monoclinic ordered Sn0.75Ge0.25Se in Cm, sheet, layer count 2 by LDA (remark: doubtful) → CBM depth below vacuum 3.87 eV
GaAl2As2Sb in P3m1, neutral Ga-on-Al antisite (next to 1 As and 3 Sb), 24-atom cell, from the pure elements by PBE (remark: doubtful: it includes the strain energy of another functional's geometry) → defect formation enthalpy ΔH_f 0.07 eV
alpha-quartz SiO2 in P3_121 by BLYP (remark: doubtful: it includes the strain energy of another functional's geometry) → formation energy from the elements -2.88 eV atom⁻¹ [experiment: formation enthalpy -910.94 kJ/mol, or -3.1471 eV/atom (alpha, 298 K)]
InAlN2 in P3m1, neutral In vacancy (site 1 of 3), 36-atom cell by r²SCAN (remark: doubtful) → largest on-site spin moment 0.538 μB
RbZnBr3 in P63/mmc, (10-10) surface, 19.1 Å film by PBEsol → CBM depth below vacuum 2.53 eV
trigonal PdPtSbBi in P3m1 by PBEsol → formation energy from the elements -0.36 eV atom⁻¹
trigonal SnSi5Ge6 in P31m, Sb_Ge (site 3 of 3), substituted fraction x = 1/18 by GFN1-xTB (tight binding) → theoretical electronic gap between occupied and empty levels 0.000 eV
(110) orthorhombic PdNiSi2 surface in Pmc2_1, d_slab = 8.8 Å by PBEsol → theoretical energy band gap 0.00 eV
SrCu4As2 in R-3m, (10-10) surface, 4.9 Å film by PBE → electronic density of states near the Fermi level (within about 0.2 eV) 0.600 states/eV per atom
(11-20) trigonal Li2FCl surface in P3m1, d_slab = 10.7 Å by r2SCAN0+D4 → theoretical energy band gap 8.02 eV
triclinic MoAl5 in P-1, Cd_Al (next to 9 Al and 3 Mo), substituted fraction x = 1/30 by PET-OMat-S (machine-learned potential) → ΔE_sub 1.18 eV
(110) zinc blende Si0.5Ge0.5 surface, H-terminated 3.9 Å slab by HSE06@PBE → theoretical E_g^dir 2.926 eV
orthorhombic ordered Ga0.8Al0.2As in Imm2 by PBE → atomic volume 23.9 A^3/atom
cubic ordered AgBr0.25Cl0.75 in Pm-3m by PBE → formation energy from the elements -0.43 eV atom⁻¹
(110) rock salt LiCl surface in Fm-3m, d_slab = 7.2 Å by PBE (remark: doubtful: it includes the strain energy of another functional's geometry) → surface energy γ 0.27 J/m^2
wurtzite ZnS in P63mc, (10-10) surface, 9.8 Å film by PBE → theoretical E_g^dir 2.349 eV [experiment: bulk ZnS (2H, P63mc): band gap 3.91 eV (2 K, gap at Gamma)]